At the r2SCAN level, the (110) monoclinic Nb-W-Mo compound Nb2W3Mo6 surface (C2/m) (8.8 Å thick film) shows a γ_surf of 3.17 J/m^2.
At the PBEsol level, a neutral As vacancy (site 4 of 6) in trigonal InAl3PAs3 (P3m1) (48 atoms/cell) (remark: doubtful) shows a total spin moment ms of the cell of 0.333 μB and a maximum site-projected spin moment of 0.035 μB.